Relaxed structures from a DFT study of Cr at the coincidence interface of Mo(110) with Ta-terminated WC-type TaN(0001)

They can include metastable forms and reference structures, such as a clean host or a free molecule. Learned potentials proposed many of the starting structures, and made any amorphous part.

A slab (CrMo90N42Ta56, net moment 3.6 μB), relaxed in r2SCAN with the first 43 atoms held:
189
Lattice="0 7.7175 0 -13.6428 0 0 0 0 35.09" pbc="T T F"
N -2.921 0.584 13.675
N -5.828 1.098 13.682
N -8.746 1.564 13.696
N -11.68 2.104 13.707
N -0.978 2.755 13.675
N -3.889 3.339 13.678
N -6.8 3.826 13.684
N -9.723 4.302 13.704
N -12.662 4.89 13.697
N -1.952 5.534 13.675
N -4.857 6.083 13.681
N -7.773 6.551 13.688
N -10.701 7.053 13.709
N 0 7.683 13.682
Ta -1.297 1.133 15.141
Ta -12.984 3.204 15.148
Ta -2.275 3.939 15.149
Ta -0.32 6.031 15.143
Ta -11.999 0.39 15.154
Ta -4.219 1.757 15.163
Ta -7.124 2.152 15.162
Ta -10.029 2.562 15.171
Ta -5.192 4.478 15.163
Ta -8.088 4.849 15.164
Ta -11.01 5.319 15.166
Ta -3.247 6.723 15.158
Ta -6.16 7.177 15.162
Ta -9.056 7.554 15.168
Mo -5.319 0.777 17.499
Mo -13.533 0.854 17.535
Mo -8.064 0.914 17.482
Mo -10.793 0.975 17.549
Mo -6.231 3.389 17.485
Mo -0.805 3.413 17.541
Mo -8.98 3.528 17.492
Mo -4.416 5.9 17.528
Mo -7.147 6.01 17.481
Mo -9.89 6.125 17.516
Mo -2.626 0.784 17.587
Mo -3.522 3.332 17.566
Mo -11.696 3.512 17.573
Mo -12.614 6.034 17.56
Mo -1.721 5.962 17.573
Ta -12.003 0.514 6.506
Ta -1.284 1.071 6.501
Ta -4.21 1.624 6.5
Ta -7.134 2.171 6.505
Ta -10.056 2.718 6.508
Ta -12.978 3.272 6.504
Ta -2.259 3.829 6.5
Ta -5.185 4.379 6.502
Ta -8.108 4.925 6.506
Ta -11.029 5.474 6.507
Ta -0.309 6.03 6.503
Ta -3.235 6.586 6.5
Ta -6.16 7.134 6.503
Ta -9.082 7.68 6.507
N -2.911 0.524 7.968
N -5.835 1.071 7.971
N -8.758 1.614 7.976
N -11.68 2.165 7.975
N -0.961 2.725 7.97
N -3.886 3.28 7.968
N -6.809 3.824 7.972
N -9.732 4.369 7.977
N -12.655 4.924 7.974
N -1.936 5.484 7.968
N -4.86 6.035 7.969
N -7.784 6.577 7.974
N -10.706 7.125 7.976
N -13.629 7.683 7.971
Ta -12.007 0.506 9.383
Ta -1.288 1.07 9.376
Ta -4.213 1.625 9.376
Ta -7.136 2.166 9.381
Ta -10.059 2.708 9.386
Ta -12.982 3.266 9.381
Ta -2.263 3.829 9.376
Ta -5.187 4.379 9.378
Ta -8.111 4.918 9.383
Ta -11.033 5.465 9.385
Ta -0.314 6.027 9.379
Ta -3.238 6.587 9.376
Ta -6.162 7.132 9.379
Ta -9.085 7.671 9.385
N -2.913 0.534 10.819
N -5.835 1.074 10.823
N -8.758 1.602 10.832
N -11.682 2.153 10.831
N -0.964 2.729 10.821
N -3.887 3.29 10.819
N -6.809 3.822 10.825
N -9.733 4.354 10.833
N -12.657 4.916 10.827
N -1.939 5.492 10.819
N -4.861 6.042 10.821
N -7.783 6.57 10.829
N -10.707 7.111 10.833
N -13.632 7.681 10.823
Ta -12.009 0.488 12.272
Ta -1.292 1.083 12.262
Ta -4.215 1.648 12.265
Ta -7.134 2.166 12.27
Ta -10.059 2.683 12.277
Ta -12.984 3.258 12.269
Ta -2.267 3.85 12.262
Ta -5.188 4.398 12.267
Ta -8.109 4.907 12.272
Ta -11.034 5.44 12.276
Ta -0.317 6.03 12.265
Ta -3.241 6.611 12.263
Ta -6.16 7.142 12.268
Ta -9.084 7.651 12.275
Mo -4.435 2.128 19.747
Mo -9.877 2.176 19.735
Mo -7.157 2.155 19.709
Mo -10.791 4.75 19.748
Mo -8.063 4.739 19.713
Mo -5.343 4.707 19.731
Mo -8.969 7.318 19.722
Mo -6.249 7.289 19.716
Mo -1.695 2.132 19.784
Mo -12.62 2.168 19.781
Mo -13.528 4.729 19.797
Mo -2.607 4.698 19.769
Mo -11.707 7.32 19.762
Mo -3.522 7.27 19.759
Mo -0.788 7.288 19.798
Mo -13.52 0.868 21.992
Mo -10.788 0.878 21.976
Mo -8.068 0.872 21.956
Mo -5.347 0.858 21.961
Mo -2.619 0.861 21.99
Mo -11.694 3.447 21.983
Mo -8.973 3.449 21.961
Mo -6.254 3.435 21.957
Mo -3.527 3.43 21.982
Mo -0.792 3.441 21.994
Mo -12.606 6.015 21.99
Mo -9.88 6.023 21.968
Mo -7.162 6.013 21.955
Mo -4.436 6.001 21.972
Mo -1.707 6.011 21.993
Mo -12.61 2.156 24.214
Mo -9.882 2.157 24.206
Mo -7.156 2.158 24.201
Mo -4.433 2.158 24.204
Mo -1.7 2.156 24.213
Mo -13.521 4.729 24.214
Mo -10.789 4.73 24.209
Mo -8.064 4.729 24.2
Mo -5.343 4.732 24.2
Mo -2.612 4.728 24.212
Mo -11.699 7.3 24.212
Mo -8.972 7.303 24.202
Mo -6.251 7.303 24.199
Mo -3.523 7.302 24.209
Mo -0.788 7.302 24.214
Mo -13.513 0.885 26.434
Mo -10.789 0.874 26.447
Mo -8.062 0.871 26.445
Mo -5.337 0.861 26.444
Mo -2.613 0.873 26.442
Mo -8.974 3.444 26.447
Mo -6.248 3.439 26.441
Mo -3.531 3.429 26.429
Mo -0.791 3.441 26.446
Mo -12.606 6.018 26.45
Mo -9.881 6.018 26.447
Mo -7.156 6.013 26.442
Mo -4.436 6.013 26.444
Mo -1.702 6.016 26.442
Mo -11.703 3.452 26.451
Mo -12.616 2.164 28.568
Mo -9.881 2.156 28.574
Mo -7.155 2.156 28.572
Mo -4.424 2.155 28.567
Mo -1.699 2.162 28.596
Mo -13.536 4.743 28.622
Mo -10.799 4.733 28.581
Mo -8.062 4.728 28.574
Mo -5.343 4.741 28.584
Mo -2.625 4.708 28.58
Mo -11.695 7.292 28.586
Mo -8.972 7.3 28.575
Mo -6.238 7.3 28.579
Mo -3.506 7.295 28.62
Mo -0.773 7.331 28.579
Cr -1.698 6.022 30.645

A slab (CrMo90N42Ta56, net moment 0.9 μB), relaxed in r2SCAN with the first 43 atoms held:
189
Lattice="0 7.7175 0 -13.6428 0 0 0 0 35.09" pbc="T T F"
N -2.921 0.584 13.675
N -5.828 1.098 13.682
N -8.746 1.564 13.696
N -11.68 2.104 13.707
N -0.978 2.755 13.675
N -3.889 3.339 13.678
N -6.8 3.826 13.684
N -9.723 4.302 13.704
N -12.662 4.89 13.697
N -1.952 5.534 13.675
N -4.857 6.083 13.681
N -7.773 6.551 13.688
N -10.701 7.053 13.709
N 0 7.683 13.682
Ta -1.297 1.133 15.141
Ta -12.984 3.204 15.148
Ta -2.275 3.939 15.149
Ta -0.32 6.031 15.143
Ta -11.999 0.39 15.154
Ta -4.219 1.757 15.163
Ta -7.124 2.152 15.162
Ta -10.029 2.562 15.171
Ta -5.192 4.478 15.163
Ta -8.088 4.849 15.164
Ta -11.01 5.319 15.166
Ta -3.247 6.723 15.158
Ta -6.16 7.177 15.162
Ta -9.056 7.554 15.168
Mo -5.319 0.777 17.499
Mo -13.533 0.854 17.535
Mo -8.064 0.914 17.482
Mo -10.793 0.975 17.549
Mo -6.231 3.389 17.485
Mo -0.805 3.413 17.541
Mo -8.98 3.528 17.492
Mo -4.416 5.9 17.528
Mo -7.147 6.01 17.481
Mo -9.89 6.125 17.516
Mo -2.626 0.784 17.587
Mo -3.522 3.332 17.566
Mo -11.696 3.512 17.573
Mo -12.614 6.034 17.56
Mo -1.721 5.962 17.573
Cr -13.609 0.012 4.345
Ta -11.988 0.512 6.513
Ta -1.301 1.074 6.51
Ta -4.213 1.628 6.5
Ta -7.131 2.176 6.503
Ta -10.054 2.725 6.506
Ta -12.984 3.247 6.492
Ta -2.266 3.825 6.501
Ta -5.182 4.388 6.5
Ta -8.113 4.927 6.502
Ta -11.047 5.475 6.498
Ta -0.311 6.007 6.502
Ta -3.224 6.587 6.491
Ta -6.154 7.136 6.5
Ta -9.076 7.681 6.503
N -2.923 0.523 7.971
N -5.836 1.073 7.968
N -8.755 1.615 7.971
N -11.675 2.171 7.977
N -0.964 2.73 7.973
N -3.889 3.281 7.967
N -6.81 3.827 7.968
N -9.733 4.37 7.967
N -12.65 4.911 7.967
N -1.946 5.476 7.97
N -4.859 6.037 7.962
N -7.783 6.58 7.97
N -10.695 7.119 7.977
N -13.629 7.678 7.967
Ta -12.006 0.504 9.385
Ta -1.288 1.068 9.38
Ta -4.214 1.626 9.379
Ta -7.137 2.168 9.381
Ta -10.058 2.709 9.386
Ta -12.981 3.265 9.381
Ta -2.264 3.829 9.379
Ta -5.188 4.38 9.377
Ta -8.11 4.92 9.381
Ta -11.032 5.464 9.383
Ta -0.313 6.025 9.378
Ta -3.238 6.587 9.376
Ta -6.161 7.133 9.378
Ta -9.083 7.671 9.384
N -2.914 0.534 10.82
N -5.835 1.075 10.823
N -8.757 1.603 10.832
N -11.682 2.153 10.831
N -0.964 2.728 10.822
N -3.888 3.29 10.82
N -6.809 3.823 10.825
N -9.733 4.355 10.832
N -12.657 4.915 10.827
N -1.939 5.491 10.82
N -4.861 6.043 10.82
N -7.782 6.571 10.827
N -10.706 7.11 10.832
N -13.632 7.68 10.822
Ta -12.009 0.487 12.272
Ta -1.292 1.083 12.262
Ta -4.215 1.649 12.265
Ta -7.134 2.166 12.27
Ta -10.059 2.683 12.277
Ta -12.984 3.258 12.269
Ta -2.267 3.85 12.263
Ta -5.188 4.398 12.266
Ta -8.109 4.907 12.271
Ta -11.034 5.44 12.275
Ta -0.317 6.03 12.265
Ta -3.241 6.611 12.264
Ta -6.16 7.142 12.268
Ta -9.083 7.651 12.275
Mo -4.437 2.125 19.746
Mo -9.879 2.173 19.734
Mo -7.158 2.152 19.708
Mo -10.792 4.747 19.747
Mo -8.065 4.736 19.711
Mo -5.345 4.705 19.73
Mo -8.972 7.315 19.721
Mo -6.251 7.286 19.715
Mo -1.697 2.129 19.784
Mo -12.622 2.165 19.781
Mo -13.529 4.725 19.797
Mo -2.609 4.695 19.769
Mo -11.709 7.317 19.761
Mo -3.524 7.267 19.759
Mo -0.79 7.285 19.798
Mo -13.524 0.862 21.991
Mo -10.792 0.87 21.975
Mo -8.071 0.866 21.955
Mo -5.349 0.853 21.962
Mo -2.622 0.857 21.989
Mo -11.699 3.439 21.983
Mo -8.978 3.443 21.959
Mo -6.257 3.43 21.956
Mo -3.531 3.424 21.98
Mo -0.797 3.434 21.993
Mo -12.609 6.008 21.989
Mo -9.885 6.017 21.966
Mo -7.165 6.007 21.953
Mo -4.44 5.996 21.97
Mo -1.711 6.005 21.993
Mo -12.616 2.147 24.213
Mo -9.886 2.148 24.203
Mo -7.162 2.149 24.198
Mo -4.438 2.149 24.204
Mo -1.705 2.147 24.215
Mo -13.526 4.72 24.214
Mo -10.796 4.72 24.209
Mo -8.069 4.722 24.198
Mo -5.347 4.722 24.2
Mo -2.617 4.72 24.213
Mo -11.706 7.293 24.212
Mo -8.977 7.293 24.199
Mo -6.255 7.294 24.199
Mo -3.528 7.293 24.209
Mo -0.794 7.292 24.215
Mo -10.795 0.86 26.448
Mo -8.071 0.861 26.441
Mo -5.347 0.859 26.443
Mo -2.62 0.86 26.449
Mo -11.706 3.432 26.45
Mo -8.979 3.433 26.442
Mo -6.255 3.432 26.441
Mo -3.53 3.432 26.447
Mo -9.887 6.005 26.445
Mo -7.163 6.005 26.44
Mo -4.439 6.005 26.445
Mo -13.528 0.86 26.453
Mo -0.797 3.432 26.452
Mo -12.617 6.005 26.452
Mo -1.709 6.005 26.451
Mo -12.619 2.143 28.574
Mo -9.888 2.142 28.573
Mo -7.163 2.145 28.57
Mo -1.707 2.149 28.575
Mo -4.436 2.151 28.573
Mo -13.529 4.718 28.575
Mo -10.797 4.714 28.573
Mo -8.071 4.716 28.57
Mo -5.345 4.723 28.571
Mo -2.617 4.723 28.575
Mo -11.708 7.287 28.574
Mo -8.979 7.287 28.572
Mo -6.254 7.293 28.57
Mo -3.527 7.296 28.574
Mo -0.797 7.293 28.575
